Computed values

1. a-In–Ga–Zn–O with cation ratio In:Ga:Zn = 1:1:4, O atom (bonded to 1 Ga and 3 Zn; 3.43 Å from the defect) at an O vacancy with one H 4.2 Å away (charge -1; as H on metal; the missing O was bonded to 4 Zn; the metals nearest to the vacant site are Zn at 1.5 Å, Zn at 1.7 Å, In at 2.1 Å, Zn at 2.7 Å and Zn at 3.3 Å): r2SCAN meta-GGA (remark: such values missed their lab check; a learned potential made the glass; it may ionize in a larger cell; metals trap two of the electrons, and in HSE06 such forms are almost never as stable as charge +1) ¹⁷O NMR quadrupolar coupling parameter C_Q -2.21 MHz, EFG asymmetry parameter η 0.56
2. OH-terminated α-cristobalite SiO₂(101) bearing 4.9 single Si–OH groups per square nanometer, Ga atom (in a molecule with no bond to the surface; bonded to C) of intact adsorbed GaMe, coverage 0.61 per nm²: HSE06 ΔSCF on r2SCAN+rVV10 geometries (remark: its lab check passed, but had no case like this; its calibration, in a metal, may not carry over; at best metastable, as a reacted form is lower) Ga 2p3/2 BE (vs. E_vac of the adsorbate-free surface, one-point calibration to experiment) 1122.73 eV
3. polar orthorhombic (Pca21) ZrO2 with La on 6.25% of the cation sites and compensating vacancies on 1.56% of the O sites, clamped to the polar phase's (111) plane at -1% biaxial strain, in its own lowest orientation, one quasi-random Zr30La2O63 cell: HSE06 on r2SCAN+rVV10 geometries (remark: not checked against measurements) relative energy with respect to the ferroelectric Pca2_1 film 0.0 meV per formula unit
4. Sn-doped anatase TiO₂ (I41/amd) with 3.12% of the Ti sites substituted (9.1×10²⁰ cm⁻³), periodic array of neutral dopants, at the undoped r2SCAN lattice, no spin-orbit coupling: r2SCAN meta-GGA (remark: not checked against measurements) host-core-aligned shift of the valence band maximum (VBM) with doping -0.010 eV, spectral weight retained by the valence band edge 99 %, fraction of the valence band edge state on tin 0.1 %, host-core-aligned shift of the conduction band minimum (CBM) with doping 0.042 eV, CBM spectral weight 92 %, Sn character of the CBM 0.1 %
5. a-In–Ga–Zn–O with cation ratio In:Ga:Zn = 2:1:2, In atom (bonded to 4 O at 2.03 to 2.18 Å), defect-free, quenched sample 6: LAK on r2SCAN geometries (remark: such values missed their lab check, which had only other elements; a learned potential made the glass) indium-115 quadrupolar coupling C_Q 232 MHz
6. clean amorphous HfO₂ after addition of HCl at 5.0 nm⁻², recoil ejection of HfCl3 from the surface, kick along the outward normal to the group HfCl3 as a whole with ligands that it shared with its neighbours, which has 3 Hf-O and 2 Cl-Hf bonds to the surface and whose Hf lies 2.27 Å below the highest atom, 1.19 nm² cell at 0 K: PBEsol on r2SCAN geometries (remark: not checked against measurements; a learned potential made the glass) unrelaxed removal energy of neutral HfCl₃ (all atoms fixed) 12.81 eV
7. amorphous Ga-Zn oxide (Ga:Zn = 5:1), O atom (bonded to 3 Ga; 2.60 Å from the defect) at an O vacancy (charge +2; the missing O was bonded to 3 Ga; nearest metals Ga at 1.8 Å, Ga at 1.9 Å, Ga at 2.6 Å, Ga at 3.2 Å and Ga at 3.3 Å): LAK on r2SCAN geometries (remark: such values missed their lab check; a learned potential made the glass; includes a lasting rearrangement of the glass) ¹⁷O NMR quadrupolar coupling parameter C_Q 5.32 MHz
8. clean AlN(101̄0), C atom (bonded to 2 F and C, and to N of the surface) of intact adsorbed hexafluorobutadiene, coverage 1.08 per nm²: r2SCAN ΔSCF on r2SCAN+rVV10 geometries (remark: not checked against measurements; at best metastable, as a reacted form is lower) C 1s core-level shift with respect to C bound to 2 F and another C in gaseous C₄F₆ -1.21 eV, initial-state C 1s binding energy shift with respect to C bound to 2 F and another C in gaseous C₄F₆ 0.00 eV, core-hole screening contribution to the C 1s binding energy shift with respect to C bound to 2 F and another C in gaseous C₄F₆ -1.21 eV
9. alpha-quartz germania, Ti_Ge defect, charge 0: r2SCAN meta-GGA (remark: such values missed their lab check) average change in oxygen 1s binding energy from its perfect-crystal value for 4 atoms 1.8 Å from the defect center (initial-state approximation) -0.32 eV, average change in germanium 2p binding energy from its perfect-crystal value for 4 atoms 3.2 Å from the defect center (initial-state approximation) -0.08 eV, initial-state O 1s core-level binding energy shift relative to the pristine crystal, averaged over 2 atoms at 3.4 Å from the defect center (lower value of 2 inequivalent site types at that distance) -0.07 eV, initial-state O 1s core-level binding energy shift relative to the pristine crystal, averaged over 2 atoms at 3.4 Å from the defect center (higher value of 2 inequivalent site types at that distance) 0.03 eV, average change in oxygen 1s binding energy from its perfect-crystal value for 2 atoms 3.7 Å from the defect center (initial-state approximation) -0.01 eV, O 1s XPS binding energy shift from the pristine host (initial-state approximation, one atom 4.1 Å away from the defect center) -0.02 eV
10. a 6-atom Al cluster on bare RuO2(110), unreacted with the surface: RPBE (remark: the same calculation in r2SCAN+rVV10 missed its lab check; a larger cell may hold a lower, longer shape; rests on an intact structure that is metastable against reacting with the surface; the slab's magnetism may be an artefact) ΔE(upright or heaped − flat-lying) 0.65 eV
11. otherwise clean InP(001)-2×4 with mixed dimers, reaction H2(g) + Cl* → H* + HCl(g) (exchange with a surface group; the molecule's H atom bonds to the surface group's Cl atom, and the rest of the molecule stays on the surface) at a surface In atom, a neighbouring P bears H, 2.77 nm² cell: transition-state theory on HSE06-D3(BJ)//r2SCAN+rVV10 (remark: not checked against measurements) lg(r/s⁻¹) per free surface site, gas → TS, 1 Torr, 400 °C -5.9, lg(r/s⁻¹) per free surface site, gas → TS, 1 Torr, 550 °C -4.0, lg(r/s⁻¹) per free surface site, gas → TS, 1 Torr, 700 °C -2.8
12. dissociation of adsorbed cyclo[CH(SiCl₂)CHCHCHCH] into adsorbed Cp and adsorbed SiCl₂ on Si/Ti-terminated C54 TiSi₂(131), with axes a < b < c: optB88-vdW//rev-vdW-DF2 (remark: not checked against measurements) reaction energy with each species adsorbed separately -1.27 eV
13. Ga₂O₃ with an amorphous structure, O atom (bonded to 3 Ga at 1.86 to 1.90 Å) (the 2nd highest in coupling of 4 such), defect-free, quenched sample 7: r2SCAN with semicore states (remark: such values missed their lab check; a learned potential made the glass) ¹⁷O NMR quadrupolar coupling parameter C_Q 6.04 MHz
14. gas-phase ion-pair formation e⁻ + RuCp2 → RuCp⁺ + Cp⁻ + e⁻: CCSD(T)//ωB97X-D3(BJ) (remark: not checked against measurements) reaction threshold energy from thermochemistry at 0 K 10.11 eV
15. amorphous In-Ga-O with In:Ga = 1:5, O atom (neighbours Ga at 1.95 Å (which has 3 O), Ga at 2.00 Å (5 O), In at 2.10 Å (3 O), In at 2.58 Å (5 O); 2.59 Å from the defect) at an O vacancy holding one H (charge -1; as H on metal; the missing O was bonded to 1 In and 2 Ga; nearest metals In at 1.8 Å, Ga at 2.0 Å, Ga at 2.2 Å, Ga at 3.3 Å and Ga at 3.5 Å): r2SCAN ΔSCF (remark: not checked against measurements; a learned potential made the glass; metals trap two of the electrons, and in HSE06 such forms are almost never as stable as charge +1; without the cell's charged background, about 0.2 eV higher per unit of positive charge) core-electron binding energy shift ΔCEBE of O 1s from the O mean in the defect-free film -0.21 eV
16. gaseous MgMe2, name: dimethylmagnesium: binary-encounter-Bethe (BEB) theory on G0W0 levels//ωB97X-D3(BJ) (remark: not checked against measurements) Maxwellian electron-impact ionization rate coefficient at T_e = 2 eV 4.5e-16 m³/s, Maxwellian electron-impact ionization rate coefficient at T_e = 3 eV 3.2e-15 m³/s, Maxwellian electron-impact ionization rate coefficient at T_e = 5 eV 1.8e-14 m³/s, Maxwellian electron-impact ionization rate coefficient at T_e = 10 eV 8.3e-14 m³/s
17. wurtzite GaN (space group P63mc), Si on Ga's site next to a vacancy of Ga, in its lowest form at each charge: HSE06 hybrid DFT (remark: the spin is unsure; not checked against measurements) relaxation volume of the defect with charge 0 -2.5 Å3, slope of the defect formation energy versus biaxial strain in the (001) plane (tensile positive) for charge state 0 33 meV/%, strain sensitivity of the defect formation energy under [100] uniaxial tensile stress, signed minimum over orientations (q = 0) -20 meV/%, dE_f/dε for uniaxial stress ∥ [100] (ε > 0 in tension, q = 0, max. over orientations) 31 meV/%
18. clean Mo(110) surface, band of the skeletal bend at CH bonded to two C and two Mo (2 modes per cell) at the reacting site after the step RuCp2 → Ru(C5H5)* + C5H5*, 1.1 nm² cell: DFT (PBEsol) (remark: such values missed their lab check in r2SCAN+rVV10; the product may have lower forms) intensity-weighted centroid of the harmonic frequencies 558 1/cm
19. cubic Zn₄SeS₃ (space group P4̄3m), Cu_Zn defect, an ordered alloy: DD-RSH-CAM (remark: less sure for a partly filled d or f shell; this method missed its lab check) acceptor ionization energy (0/1-) 2.11 eV, (0/1-) CTL below the CBM 1.60 eV
20. β-Si₃N₄(0001) surface with 6.0 NH₂ and 6.0 NH groups per nm², N atom (in C8H21N3Ta; bonded to 2 H and Ta) of the adsorbed product of the step N-Ta(NtBu)(NEt2)2* + NH3 → N-Ta(NtBu)(NH2)(NEt2)* + HNEt2 (earlier: Ta(NtBu)(NEt2)3 binds at N-H and loses NEt2 as HNEt2), coverage 0.67 per nm²: r2SCAN on r2SCAN+rVV10 geometries (remark: the product may have lower forms) ground-state QTAIM charge of N -1.38 e, net Bader charge of the core-ionized nitrogen atom, core-hole charge included -1.26 e, Bader electrons gained by the adsorbate upon core-hole creation (overestimates the charge transfer) 0.15
21. hydroxylated (11̄02) surface of α-Al₂O₃, with 4.1 terminal and 4.1 bridging OH per square nanometre, ordered monolayer of the silanetriol C18H40O3Si (O-H* + R-Si(OH)3 → O-Si(OH)2R* + H2O, R = octadecyl), 4.11 molecules per nm², 1 per cell: r2SCAN+rVV10 on rev-vdW-DF2 geometries (remark: not checked against measurements; the silanes aren't cross-linked) per-molecule reaction energy ΔE_r (from the uncoated surface and gaseous reactant, ΔE_r < 0 favorable) -3.40 eV
22. N in place of O at the head-to-tail 90° domain wall on (101) in tetragonal PbTiO3, charge -1, defect at (0, 0.5, 0.5) of the non-polar parent's cell, one defect per 89 Å² of wall: PBEsol on r2SCAN+rVV10 geometries (remark: not checked against measurements; a lower bound) pristine-wall migration barrier for the same area of wall 0.047 eV
23. tetragonal (P42/nmc) Hf0.5Zr0.5O2 with Mg on 3.12% of the cation sites, compensating vacancies on 1.56% of the O sites and uncompensated vacancies on 1.56% of the O sites, stress-free, one quasi-random Zr16Hf15MgO62 cell: r2SCAN+rVV10 ECN(Mg) 5.0, average bond distance of Mg to its bonded neighbors 2.100 Å, ECN(Hf) 6.5, average bond distance of Hf to its bonded neighbors 2.129 Å, ECN(Zr) 6.5, average bond distance of Zr to its bonded neighbors 2.155 Å
24. the reaction Ni(acac)2(g) + 6 (CH3)2NNH2(g) → Ni(s) + 3 C2H2(g) + 12 HCN(g) + 4 CO(g) + 22 H2(g), acac: acetylacetonate: optB88-vdW//rev-vdW-DF2 (remark: this method missed its lab check, putting depositions too far uphill) E_elec(products) − E_elec(reactants) 29.93 eV, Gibbs free energy of reaction at 200 °C and 1 bar partial pressure of each gas 1.08 eV, Gibbs free energy of reaction at 300 °C and 1 bar partial pressure of each gas -3.68 eV, Gibbs free energy of reaction at 400 °C and 1 bar partial pressure of each gas -8.50 eV
25. tetragonal STO (space group I4/mcm), W_Ti defect, charge +1, spin 1/2, about C1 symmetry, nucleus: W with 6 O at 1.88 to 1.97 Å, part of the defect and with the most spin: r2SCAN on HSE06 geometries (remark: transition-metal guests' couplings missed their lab check; some of the distortion may be the host's own; the orbital term is left out, and may be large; the isotropic part lacks core polarization; in a test radical the isotropic part was over 25% off the all-electron value) anisotropic ¹⁸³W hyperfine coupling constant b (A∥ = a + 2b) -12.7 MHz
26. Ru(0001) surface with a (2×2) overlayer of O in hcp hollows at 0.25 ML coverage, band of the bend of CH bonded to two C and Ru (mixed with the C-C stretch of CH bonded to two C and Ru; the 3rd highest in wavenumber of 5 such; 6 modes per cell) at the reacting site after the step RuCp2 → C10H9Ru* + H* (RuCp2 dissociates at a C-H bond of a ring), 1.0 nm² cell: rev-vdW-DF2 (remark: not checked against measurements; the product may have lower forms) IR intensity per cell with the field normal to the surface 2.5 km/mol
27. amorphous-phase GeSe₂, reaction Ge-Se + H2O → Ge-OH + H-Se of one molecule with one Ge-Se bond, at one 2.36 Å bond picked as typical, with the attacked Ge bonded to 4 Se, and the leaving Se to 2 Ge at an angle of 95° to the bond: rev-vdW-DF2 on r2SCAN+rVV10 geometries (remark: not checked against measurements; a learned potential made the glass) relative energy ΔE of the reactant complex (free gas + empty glass = 0) -0.39 eV
28. Ni substituting for Ir at the Σ3 (111)[1-10] symmetric tilt grain boundary in CsCl-type IrAl, one solute atom per 0.62 nm²: DFT (PBEsol) (remark: not checked against measurements) energy of the solute at its most stable segregation site minus that on a substitutional site in bulk IrAl -0.30 eV
29. surface reaction Hf(NH₂)F₂(ads) → Hf(HF)(NH)F(ads) on HfN(100) with Hf/N termination: rev-vdW-DF2 (remark: this method missed its lab check; no saddle, and the path may rise further) top of the proposed energy profile, referenced to the adsorbed reactant 2.72 eV
30. amorphous In-Ga oxide (In:Ga = 2:1), O atom (bonded to 4 In at 2.12 to 2.25 Å), defect-free, quenched sample 4: r2SCAN with semicore states (remark: such values missed their lab check; a learned potential made the glass; the sign means little, as η is near 1) ¹⁷O NMR quadrupolar coupling parameter C_Q -2.53 MHz
31. lone Se atom on free-standing monolayer h-BN with one B vacancy whose 3 bordering atoms are exchanged for O, where it lands: HSE06-D3(BJ) on r2SCAN+rVV10 geometries computed electronic bandgap at the Gamma point (periodic sheet, 71 atoms) 3.64 eV
32. tetragonal-phase (P4mm) PbTiO₃(001) with RuO₂-terminated SrRuO₃(001) top and bottom contacts shorted together, 17 cation planes thick, ending in PbO, cubic perovskite SrRuO3 strained to fit the film, abrupt single-domain model, with La in place of all the outermost cations at its top interface, polarized away from the top interface, reached by spontaneous reversal from the opposite polarity: LDA on r2SCAN+rVV10 geometries (remark: the same calculation in HSE06 missed its lab check; sensitive to spin; carriers spilled into the film in r2SCAN+rVV10, so barriers and fields reflect a pinned band edge, not the interface) φ_Bn at the interface where P points from the electrode into the film 0.45 eV, Φ_n (P pointing toward the interface) -0.15 eV, hole barrier height for polarization directed away from the interface 1.16 eV, Φ_p (P pointing toward the interface) 1.76 eV